DFT results

| crystal | space group | case | method | remark | result |
|---|---|---|---|---|---|
| α-quartz SiO2 | P3221 | Na substituting for Si, 5.56% Na | TM | doubtful: the cell's symmetry or starting geometry may have kept it from a lower structure | net spin moment of the cell 3 μB; largest spin moment on one atom 0.550 μB |
| ZrNb$_2$Mo$_2$ | No. 63 | (001) surface plane, 7.0 Å thin film | HSE | - | work function 4.7 eV |
| Pb$_7$S$_2$Se$_3$Te$_2$ | No. 2 | - | HSE | - | theoretical widest gap near the Fermi level 0.872 eV; theoretical gap between filled and empty levels 0.872 eV |
| InAl7PAs7 | Cm | neutral P-on-As antisite (site 4 of 5), 32-atom cell, from the pure elements | r²SCAN+rVV10 | - | formation energy -0.2 eV |
| Zr$_2$Ni$_7$ | No. 12 | (001) surface plane, 17.9 Å thin film | GGA-PBEsol | - | density of states within about 0.2 eV of the Fermi level 1.014 states/eV per atom |
| Sc2TiInO | P4/mmm | V substituting for Ti, 1 in 6 | HSE | - | density of states within about 0.4 eV of the Fermi level 0.440 states/eV per atom; spin polarisation near the Fermi level 13.55 %; net spin moment of the cell 14.4 μB; largest spin moment on one atom 2.282 μB |
| CaIrFeGe2 | I-4m2 | (100) surface, 4.1 Å film | PET-OMat-S (machine-learned potential) | - | surface energy 1.2 J/m2 |
| Mg2Hg2STe3 | Pm | - | HSE | doubtful: it includes the strain energy of another functional's geometry | energy of mixing from Mg4STe3 and Hg4STe3 in the R3m structure 6.094 meV/atom |
| Ni3Ga2Al | P-3m1 | (11-20) surface, 8.1 Å film | HSE | doubtful: it includes the strain energy of another functional's geometry | surface energy 1.4 J/m2 |
| Co$_3$Si | No. 194 | Pb substitutional on Co (Pb$_{Co}$), 1 in every 18 substituted | HISS | - | density of states within about 0.4 eV of the Fermi level 0.332 states/eV per atom |
| Y$_2$Sc$_3$In$_3$N$_8$ | No. 35 | P substitutional on N (P$_{N}$) (next to 1 In, 3 Sc and 2 Y), 1 in every 16 substituted | DD-r²SCANH | - | theoretical widest gap near the Fermi level 2.117 eV; theoretical gap between filled and empty levels 2.117 eV |
| InAlS2 | C2/m | - | GGA-PBEsol | - | elastic Debye temperature 256.7 K |
| Cu2ZnGeS2Se2 | Pmn21, no. 31 | - | rSCAN | doubtful: it includes the strain energy of another functional's geometry | formation energy -0.5 eV/atom |
| Zr2SbP | P63/mmc | (11-20) surface, 7.6 Å film | BEEF-vdW | doubtful: it includes the strain energy of another functional's geometry | surface energy 1.6 J/m2 |
| HfPtS4 | C2/m | - | DFT-LDA | - | theoretical band gap 0.4 eV |
| Fe$_2$Pd$_8$Sb | No. 12 | (110) surface plane, 7.6 Å thin film | HSE | doubtful: it includes the strain energy of another functional's geometry | surface energy 1.4 J/m2 |
| CsLu2Br7 | Cmmm | - | r²SCAN | - | bulk modulus 31 GPa |
| SrO$_3$ | No. 41 | (100) surface plane, 11.7 Å thin film | HSE | - | theoretical smallest direct gap 4.459 eV |
| Ni$_2$AgCuAl$_6$ | No. 156 | - | r²SCAN | - | formation energy -0.4 eV/atom |
| K$_3$Sb$_2$ | No. 15 | (110) surface plane, 19.3 Å thin film | HSE | - | density of states within about 0.2 eV of the Fermi level 0.430 states/eV per atom |
| Zr$_5$Ru | No. 12 | (100) surface plane, 5.1 Å thin film | HSE | - | density of states within about 0.2 eV of the Fermi level 1.191 states/eV per atom |
| Sn5Ge5Si2 | Pm | C substituting for Ge (next to 2 Ge and 2 Sn), 1 in 10 | HSE | - | density of states within about 0.4 eV of the Fermi level 0.079 states/eV per atom |
| Ta$_2$MnFe | No. 225 | (110) surface plane, 4.3 Å thin film | PBEsol+DMFT | - | largest lasting moment of a d shell in the paramagnet 1.167 μB; largest instantaneous moment of a d shell 2.269 μB; mass enhancement of the quasiparticles 1.695 |
| Ti$_2$Pt$_9$Zn | No. 123 | neutral Pt vacancy defect (Vac$_{Pt}$) (site 2 of 4), 24-atom supercell | r²SCAN | - | mean outward shift of the defect site's first shell of neighbours -0.033 Å; largest shift of a host atom 0.057 Å |
| MgZnIn$_2$Si$_2$N$_6$ | No. 1 | - | PET-MAD-S 1.6 (machine-learned potential) | - | transverse speed of sound in a polycrystal 4.109 km/s; elastic Debye temperature 595.5 K |
| Mn$_2$Fe$_3$Ge$_3$ | No. 166 | - | TM | doubtful: it includes the strain energy of another functional's geometry | energy of mixing from Mn5Ge3 and Fe5Ge3 in the Im-3m structure -43.18 meV/atom |
| Sc$_4$Cu$_5$Ag | No. 38 | - | r²SCAN | - | density 6.156 g/cm³; mean distance to the nearest neighbour 2.735 Å; lattice constant a 4.657 Å; lattice constant b 4.658 Å; lattice constant c 15.06 Å; mean distance from Ag to its 14 nearest neighbours 2.933 Å |
| Pd$_3$Cu | No. 194 | (10-10) surface plane, 9.3 Å thin film | EAM (force field) | - | surface energy 1.7 J/m2 |
| 4H-zinc sulphide | - | Sb substitutional on S (Sb$_{S}$) (site 2 of 2), 1 in every 16 substituted | GGA-PBEsol | doubtful: the moment doesn't fit the electron count, so bands are partly filled on this k-mesh | net spin moment of the cell 0.556 μB; largest spin moment on one atom 0.134 μB |
| Cs$_2$PtH$_4$ | No. 136 | (100) surface plane, 12.2 Å thin film | GGA-PBEsol | - | surface energy 0.2 J/m2 |
| Ag$_5$Al$_3$ | No. 12 | (100) surface plane, 9.2 Å thin film | GGA-PBEsol | - | density of states within about 0.2 eV of the Fermi level 0.338 states/eV per atom |
| Si$_5$CGe$_4$ | No. 8 | In substitutional on Si (In$_{Si}$) (site 4 of 5), 1 in every 20 substituted | r²SCAN | - | density of states within about 0.4 eV of the Fermi level 0.113 states/eV per atom |